Calculated properties

When tetragonal LiTaMoO6 (lithium tantalum molybdenum oxide) (P-42_1m) is calculated with DFT (r2SCAN), the volume per atom is 11.2 Å^3/atom.
We ran DFT (r2SCAN) on tetragonal F7GeRb3 (P4/mbm) and found that its formation enthalpy is -2.98 eV per atom.
We ran DFT (r2SCAN) on monoclinic aluminum orthovanadate (AlVO4) (C2/m) and found that its volume per atom is 10.6 Å^3/atom.
We ran isotropic Eliashberg theory in PBEsol on cubic intermetallic Lu2RhIr (Fm-3m) and found that its superconducting T_c within the isotropic approximation to Eliashberg theory is 0.0 K.
When triclinic Cd2B5O9I·H2O (P1) (gap: HSE06, wavelength: 532, thickness: 500) is calculated with an independent-particle absorption spectrum (PBEsol, shifted to HSE06's gap), the calculated optical absorption edge minus bandgap is 0.17 eV, the polarization anisotropy of the absorption onset is 0.36 eV, the absorption coefficient at 532 nm is 0.00 per μm, the maximum theoretical power conversion efficiency (PCE) of a solar absorber layer 500 nm thick is 0.0 %, the n(532 nm) is 1.91 and the double refraction for 532 nm light is 0.056.
We ran r²SCAN+rVV10 with independent particles and HSE06's gap, where absorption reaches 1 per μm on Ba2ZrS4 (I4/mmm) (remark: by direct transitions alone, 0.31 eV above the indirect gap) and found that its photon energy at α = 1 × 10⁴ cm⁻¹ is 1.67 eV.
We ran r²SCAN, for the best-conducting or the mean polarisation on cubic Ta3N4 (tantalum nitride) (Pm-3m) and found that its lowest plasmon energy for the most conductive or the average polarisation is 2.11 eV.
When Pt2ZrAl (P63/mmc) is calculated with DFT (r2SCAN), the formation enthalpy is -1.24 eV per atom.
When tetragonal BaCuSb2 (barium copper antimonide) (P4/nmm) is calculated with r²SCAN+rVV10, the calculated density is 6.46 g/cc, the signed distance to the hull of all other phases (positive above) is 54 meV per atom, the E_coh is 3.62 eV per atom and the density of states at the Fermi level is 0.51 per eV per atom.
We ran DFT (r2SCAN) on tetragonal intermetallic Sc2Au2Sn (P4/mbm) and found that its volume per atom is 20.4 Å^3/atom.
We ran DFT (r2SCAN) on B2S3 (P1) and found that its formation enthalpy is -0.47 eV per atom. In experiments on B2S3 (phase not stated), the formation enthalpy is -57 kcal/mol (298 K).
When tetragonal anhydrous beryllium sulfate (BeSO4) (I-4) is calculated with hybrid DFT (HSE06), the calculated minimum direct band gap is 9.53 eV.
We ran DFT (r2SCAN) on orthorhombic potassium metagallate (KGaO2) (Ima2) and found that its clamped-ion permittivity ε_∞ computed with the r2SCAN functional is 2.93.
When rhombohedral intermetallic Sr2PtGa (R3m) is calculated with DFT (PBEsol), the logarithmic average phonon frequency ω_log is 8.2 meV, the London penetration depth λ_L in the clean limit is 57 nm, the ξ_0 (clean limit) is 4906 nm and the λ_ep⟨(ħω)²⟩ is 48 meV².
We ran DFT (r2SCAN) on orthorhombic intermetallic Na2CuBi (Cmcm) and found that its magnetic moment is 0.00 Bohr magnetons per atom.
We ran r²SCAN, Reuss's bound at 300 K on hexagonal ZrMoP (zirconium molybdenum phosphide) (P-62m) and found that its r2SCAN Reuss-averaged bulk modulus at 300 K is 200 GPa.